PBEsol run on Rb2K2Sr3CaAs4 in Fmm2 (remark: without LO-TO splitting) finished: highest zone-center phonon = 204 cm⁻¹
r2SCAN run on Tl2H2I3Br in Fmm2 (remark: without LO-TO splitting) finished: highest zone-center phonon = 1256 cm⁻¹
r2SCAN run on monoclinic AgSbS in C2/m, under an applied pressure of 4.5 GPa (remark: without LO-TO splitting) finished: highest zone-center phonon = 301 cm⁻¹
PET-OMAD-S (machine-learned potential) run on Sc2TiB6 in P6/mmm (remark: without LO-TO splitting) finished: highest zone-center phonon = 852 cm⁻¹